Computed values

Task: estimate the rev-vdW-DF2 result for I* adlayer on Al/Cu-terminated θ-CuAl<sub>2</sub>(101) (cell cross-section 1.41 nm^2) (remark: not checked against measurements).
Answer: mean formation energy per adsorbate (0.7 per nm², against I2(g)) -1.74 eV, mean formation energy per adsorbate (2.1 per nm², against I2(g)) -1.76 eV, mean formation energy per adsorbate (3.6 per nm², against I2(g)) -1.76 eV, mean formation energy per adsorbate (4.3 per nm², against I2(g)) -1.76 eV, mean formation energy per adsorbate (5.0 per nm², against I2(g)) -1.67 eV and mean formation energy per adsorbate (6.4 per nm², against I2(g)) -1.58 eV

Q: What does optB88-vdW//rev-vdW-DF2 give for layer of F adatoms on the Al-terminated (10-11) surface of Ni<sub>2</sub>Al<sub>3</sub> (cell cross-section 1.21 nm^2) (remark: not checked against measurements; the surface itself rearranges; at best metastable in rev-vdW-DF2; may be far too high, as forms that rebuild the surface were set aside)?
A: The mean formation energy per adsorbate (16.5 per nm², against F2(g)) is -4.59 eV.

Q: What does r²SCAN+rVV10//rev-vdW-DF2 give for an adlayer of atomic O on Al/Cu-terminated η2-CuAl(001) (axes b < c < a) (cell cross-section 1.23 nm^2) (remark: not checked against measurements; the surface itself rearranges)?
A: The mean formation energy per adsorbate (8.1 per nm², against O2(g)) is -4.07 eV.

Q: What does RPBE//rev-vdW-DF2 give for Al-terminated D023-ZrAl<sub>3</sub>(110) covered by a CH<sub>3</sub>C adlayer (cell cross-section 1.47 nm^2) (remark: not checked against measurements; the surface itself rearranges)?
A: The mean formation energy per adsorbate (8.2 per nm², against CH4(g) and H2(g)) is 3.18 eV, the mean formation energy per adsorbate (8.8 per nm², against CH4(g) and H2(g)) is 3.27 eV, the mean formation energy per adsorbate (9.5 per nm², against CH4(g) and H2(g)) is 3.37 eV and the mean formation energy per adsorbate (10.2 per nm², against CH4(g) and H2(g)) is 3.49 eV.